When an H atom (of a hydroxyl; nearest O at 0.977 and 1.86 Å; its O has Zn at 2.04 Å (which has 3 O), Ga at 2.06 Å (5 O), Ga at 2.20 Å (5 O)) at interstitial H (charge -1; as a hydroxyl; nearest metals Ga at 2.2 Å, Zn at 2.4 Å, Ga at 2.4 Å, In at 2.9 Å and Ga at 3.0 Å) in glassy InGaZnO4 is calculated with LAK on r2SCAN geometries (remark: such values missed their lab check, which had only other elements; a learned potential made the glass; metals trap two of the electrons, and in HSE06 such forms are almost never as stable as charge +1; includes a lasting rearrangement of the glass), the quadrupole coupling C_Q of ²H is 0.254 MHz and the field-gradient asymmetry η is 0.03.

When Hf on Ir's site in fcc Ir [Fm-3m] is calculated with RPBE (remark: the same calculation in PBEsol missed its lab check), the relaxation volume is 5.0 Å³, the slope of the formation energy with tensile biaxial strain in the (111) plane is -156 meV/% and the slope of the formation energy with tensile strain under uniaxial stress along [100] is -46 meV/%.

When the reaction OH* + EtSH → SEt* + H2O (EtSH = ethanethiol) on amorphous Al2O3 with 7.2 OH per nm² (1.11 nm² cell, gas at 10 Pa) is calculated with transition-state theory on r2SCAN+rVV10 (remark: this method missed its lab check on sticking probabilities; an unconfirmed saddle; one patch of a glass that a learned potential made; other bonds change too; the slab has a lower form; with estimated vibrations), the log10 of the net rate per site in s⁻¹, ignoring competing reactions (150 °C) is -9.1, the log10 of the net rate per site in s⁻¹, ignoring competing reactions (250 °C) is -6.7, the log10 of the net rate per site in s⁻¹, ignoring competing reactions (350 °C) is -5.1 and the log10 of the net rate per site in s⁻¹, ignoring competing reactions (450 °C) is -4.0.

When the etch step (*O)2Si(OH)2 + COF2(g) → (*O)2SiF(OH) + COF(OH)(g) (COF2 replacing OH) on silanol-terminated alpha-quartz SiO2 (0001) surface, 9.7 OH nm⁻², all geminal (surface unit cell of 1.44 nm²) is calculated with r2SCAN+rVV10, the zero-point correction to the activation barrier (from the adsorbed state) is -0.04 eV, the zero-point correction to the transition-state energy (relative to the separated reactants) is -0.01 eV, the zero-point correction to the adsorption energy before reaction is 0.03 eV and the zero-point correction to the reaction energy (from the separated reactants to the separated products) is 0.02 eV.

When an O vacancy near the interface of HfO2/SiO2 on the Si(110) substrate (site bound to 3 Hf in a-HfO2, 3.5 Å away from interface 2, the first between SiO2 and HfO2) is calculated with HSE06 (remark: one site in one model; the defect moves or rebonds away from this site), the net spin moment (charge state +1) is 1 μB, the shortest distance across the vacancy, Hf-Hf (charge state +1) is 3.19 Å and the largest Hirshfeld spin of one atom, on Hf (charge state +1) is 0.35 μB.

When gaseous C3F5O (SMILES FC(F)(F)[C]1OC1(F)F) is calculated with ωB97M-V//ωB97X-D3(BJ) (remark: not checked against measurements), the adiabatic ionization energy (the cation is rearranged) is 8.31 eV.

When the reaction of the F⁻ ion with SiH(SiH3)2-H (a cluster model of Si) in water that breaks the Si-H bond (associative pathway, 4 additional explicit waters, etchant concentration 1 mol/L) is calculated with LC-ωPBE-D3(BJ)/SMD//B3LYP-D4 (remark: this method missed its lab check), the Gibbs energy barrier at 25 °C (largest rise from the reactants or any minimum reached first) is 115.6 kJ/mol and the log10 of the Eyring rate per bond in s⁻¹ (25 °C, 1 mol/L of etchant) is -7.5.

We ran r²SCAN on a Ca(Si) center in zinc-blende GeSi (ordered model, q = -2, Ca relaxed off-site) and found that its displacement of Ca from the lattice site is 0.94 Å.

When D019 Al3Y (r2SCAN-relaxed structure) is calculated with PBEsol + Boltzmann transport with a constant relaxation time (remark: the same calculation in r2SCAN missed its lab check on Hall coefficients for a constant mean free path; so anisotropic that a polycrystal's value can lie far from the mean), the ordinary weak-field Hall coefficient at 295 K (negative if electron-like) (field along a) is 4.32 ×10⁻¹⁰ m³/C, the ordinary weak-field Hall coefficient at 295 K (negative if electron-like) (field along c) is 1.28 ×10⁻¹⁰ m³/C and the ordinary weak-field Hall coefficient at 295 K (negative if electron-like) (averaged over directions) is 3.31 ×10⁻¹⁰ m³/C.

We ran LDA on polar orthorhombic (Pca21) Hf0.5Zr0.5O2 with Dy on 6.25% of the cation sites and compensating vacancies on 1.56% of the O sites (fully relaxed Hf15Zr15Dy2O63 supercell, one special quasi-random structure) (remark: not checked against measurements) and found that its lattice constant a is 5.209 Å, its lattice constant b is 5.013 Å and its lattice constant c is 5.043 Å.

When the gas-phase dissociative electron attachment e⁻ + MoO2Cl(NEt2) → MoO2Cl⁻ + NEt2 is calculated with PBE0-D3(BJ)//ωB97X-D3(BJ) (remark: not checked against measurements; a ground state's spin is unsure), the thermochemical threshold energy at 0 K is 1.15 eV.

We ran transition-state theory with Eckart tunneling on r2SCAN-D4//ωB97X-D3(BJ) on the silylation channel of the gas-phase Pt(CH2CHCH2)2 + Si2H6 reaction leading to Pt(CH2CHCH2)(SiH3) + SiH3CH2CHCH2 (remark: not checked against measurements; the pair may be trapped as a complex) and found that its log10 of the rate constant in cm³ molecule⁻¹ s⁻¹ (100 °C, high-pressure limit) is -20.5, its log10 of the rate constant in cm³ molecule⁻¹ s⁻¹ (200 °C, high-pressure limit) is -19.2, its log10 of the rate constant in cm³ molecule⁻¹ s⁻¹ (300 °C, high-pressure limit) is -18.4 and its log10 of the rate constant in cm³ molecule⁻¹ s⁻¹ (400 °C, high-pressure limit) is -17.8.

When the O interstitial at the Σ5 (210)[001] symmetric tilt GB of CsCl-structured RuAl (areal solute density 0.84 atoms/nm²) is calculated with PBEsol (remark: not checked against measurements), the segregation energy from the same sort of site in bulk RuAl (negative if bound) (most stable site) is -0.86 eV.

We ran RPBE on rescaled r2SCAN geometries on a freestanding 3.08 nm thick membrane with (111) surface orientation, made of elemental rhodium [Fm-3m, #225] (14-layer slab) (remark: this method missed its lab check on elements' work functions) and found that its work function is 4.96 eV.

We ran HSE06-D3//r2SCAN+rVV10 on EtSH adsorbed on Ge(100)-(2×1), with one Cl on each dimer atom (molecular adsorbate, areal density 0.78 nm⁻²) (remark: not checked against measurements) and found that its adsorption energy (negative if bound) is -0.29 eV.

When an O atom (neighbours Ga at 1.83 Å (which has 4 O), Ga at 1.87 Å (4 O), In at 2.27 Å (6 O); 2.13 Å from the defect) at an O vacancy (charge +2; the missing O was bonded to 1 In and 2 Ga; nearest metals Ga at 2.0 Å, Ga at 2.1 Å, In at 2.2 Å, Ga at 3.2 Å and In at 3.2 Å) in amorphous InGaO_x (In/Ga = 3/1) is calculated with r²SCAN (remark: such values missed their lab check; a learned potential made the glass), the quadrupole coupling C_Q of ¹⁷O is 5.33 MHz and the field-gradient asymmetry η is 0.39.

When indium and niobium co-doped tetragonal-phase ZrO2 (P42/nmc), at 6.25% and 6.25% of cation sites, respectively (fully relaxed Zr28In2Nb2O64 supercell, one special quasi-random structure) is calculated with r2SCAN+rVV10, the effective coordination number of In is 6.0, the mean bond length of In is 2.183 Å, the effective coordination number of Zr is 6.5, the mean bond length of Zr is 2.148 Å, the effective coordination number of Nb is 4.5 and the mean bond length of Nb is 1.944 Å.

When gaseous Mo(C2H4)(CO)5 (name: pentacarbonyl(ethylene)molybdenum) is calculated with ωB97X-D3(BJ), the shortest Mo-C distance (center to ligand) is 2.011 Å, the longest Mo-C distance (center to ligand) is 2.399 Å, the smallest C-Mo-C angle is 86 degrees, the largest C-Mo-C angle is 177 degrees, the smallest C-Mo-C2H4 angle is 89 degrees and the largest C-Mo-C2H4 angle is 180 degrees.

We ran r²SCAN on a freestanding 0.59-nm-diameter nanowire oriented along the [001] direction of iridium monosilicide [Pnma, #62] (12 atoms per unit cell, composition Ir6Si6) (remark: this method missed its lab check on elements' work functions; partly reconstructed from the ideal cut; magnetic here, unlike the bulk, perhaps spuriously) and found that its work function is 4.66 eV.

When the gas-phase dissociative ionization e⁻ + TiF2(NMe2) → TiF2⁺ + NMe2 + 2 e⁻ is calculated with CCSD(T)//ωB97X-D3(BJ) (remark: not checked against measurements), the thermochemical threshold energy at 0 K is 11.79 eV.

When a Na(i) center in B3 aluminum monophosphide (atoms exchanged with reservoirs of the pure elements) is calculated with HSE06 (remark: a lower state may be missing; not checked against measurements), the formation energy with Fermi level in mid gap is 1.10 eV, the most stable charge with Fermi level in mid gap is 1 e and the formation energy with Fermi level at valence band top (charge +1) is -0.04 eV.

When a B(Ge) center in hexagonal germanium(IV) oxide (charge 0, spin 1/2, about C1 symmetry, nucleus: Ge with 4 O at 1.73 to 1.78 Å, 1.78 Å from the atom with the most spin) is calculated with DD-PBE0 on HSE06 geometries, the net spin on the atom (in its Voronoi cell) is -0.006 electrons.

We ran ωB97M-V//ωB97X-D3(BJ) on the electron-attachment-induced fragmentation of vapor-phase Ge2H6 into GeH2(GeH3)⁻ and neutral H (remark: not checked against measurements) and found that its thermochemical threshold energy at 0 K is 1.36 eV.

When HCOOH* → COOH* + H* on Mo(110) precovered with 2.7 CH2CHCH2/nm² (1.12 nm² surface supercell) is calculated with rev-vdW-DF2 (remark: this method missed its lab check on clean surfaces' barriers), the activation barrier from the adsorbed reactant is 0.18 eV, the reverse activation barrier from the separately adsorbed products is 0.95 eV and the energy of the transition state less that on the clean surface, both relative to the gas is 0.14 eV.

When an O atom (neighbours Ga at 1.86 Å (which has 3 O), In at 2.10 Å (5 O), In at 2.16 Å (5 O); 3.18 Å from the defect) at an O vacancy holding one H (charge 0; as H on metal; the missing O was bonded to 2 In and 1 Ga; nearest metals In at 1.9 Å, In at 2.0 Å, Ga at 2.7 Å, In at 3.4 Å and In at 3.6 Å) in amorphous InGaO_x (In/Ga = 2/1) is calculated with LAK on r2SCAN geometries (remark: a learned potential made the glass; it may ionize in a larger cell; this form is never the stable one in HSE06), the net s spin on the atom (in its PAW sphere) is 0.005 electrons and the net p spin on the atom (in its PAW sphere) is 0.067 electrons.

When Cl substituting for Co at the coincidence interface of Si-terminated CoSi2(111) with N-terminated wurtzite AlN(000-1) (most stable site, one solute atom per 1.10 nm², matched at 9:13 surface cells, rotated by 13.9°, AlN strained by 0.7% and 0.7%) is calculated with r²SCAN (remark: an idealized interface, with no sites tried inside the AlN), the shortest Cl-Si distance from the solute is 2.27 Å, the shortest Cl-N distance from the solute is 2.84 Å, the Bader charge of the Cl solute is -0.85 e and the Voronoi volume of the Cl solute is 18.0 Å³.

We ran transition-state theory on RPBE with r2SCAN+rVV10's prefactor on Ru_1 on Os(0001) (remark: the same calculation in r2SCAN+rVV10 missed its lab check on barriers; functionals disagree on its spin) and found that its rate per path of hopping in the easiest direction (25 °C) is 450 s⁻¹, its rate per path of hopping in the easiest direction (100 °C) is 42000 s⁻¹, its rate per path of hopping in the easiest direction (250 °C) is 7.6e+06 s⁻¹ and its rate per path of hopping in the easiest direction (400 °C) is 1.3e+08 s⁻¹.

We ran HSE06 on r2SCAN+rVV10 geometries on a 4-layer stack of InSe in AbbA BccB CaaC AbbA stacking (sites lettered from the bottom, anions in capitals) (remark: not checked against measurements) and found that its share of the conduction band minimum on layer 1 from the bottom is 18 %, its share of the conduction band minimum on layer 2 from the bottom is 30 %, its share of the conduction band minimum on layer 3 from the bottom is 32 % and its share of the conduction band minimum on layer 4 from the bottom is 20 %.

We ran r2SCAN+rVV10 on perovskite CaTiO3:Y,F (1 Y_Ti + 1 F_O per 8 f.u.) (minimum-energy configuration among those examined, symmetry P1, at zero applied stress) (remark: not checked against measurements) and found that its effective coordination number of Ti is 5.5, its largest displacement of Ti from its ideal site is 0.22 Å, its mean bond length of Y is 2.170 Å, its shortest bond of Y is 2.147 Å, its effective coordination number of Y is 6 and its largest displacement of Y from its ideal site is 0.05 Å.

We ran r2SCAN+rVV10 on a N(i) center in zinc-blende indium monoantimonide [F-43m, #216] and found that its distance from the N atom to its nearest neighbour, Sb (charge +1) is 2.07 Å and its distance from the N atom to its nearest neighbour, Sb (charge 0) is 2.04 Å.

When a vacancy of O next to interstitial H in β-Ga2O3 [C2/m] (charge +1, at a 3-fold site of O, Cs symmetry, local vibrational mode: the only one, mainly a stretch of Ga-H) is calculated with r²SCAN (remark: the H fills the vacancy), the harmonic wavenumber is 1645 cm-1 and the harmonic wavenumber (D in place of the defect's H) is 1173 cm-1.

We ran PBEsol on wz-GaN with a cation-site Sc concentration of 33.3% (film orientation (0001), -1% biaxial strain, single quasi-random Ga32Sc16N48 supercell, mono-domain) (remark: the same calculation in r2SCAN+rVV10 missed its lab check) and found that its piezoelectric constant d33,f of a clamped film (along its normal) is 5.52 pm/V.